First-principles data

Ru(0001) slab with an ordered (2×2) overlayer of O adatoms in threefold hcp positions (¼ monolayer), surface Ru atom (bonded to H and 9 Ru; 1.2 Å below the adsorbate-free surface's top heavy atom; one of 2 alike) beside intact adsorbed Hf(NEtMe)4, at a coverage of 0.57/nm² by r2SCAN+rVV10 => ruthenium–hydrogen bond length 1.94 Å, shortest Ru–Ru bond 2.56 Å, d_max(Ru–Ru) 2.75 Å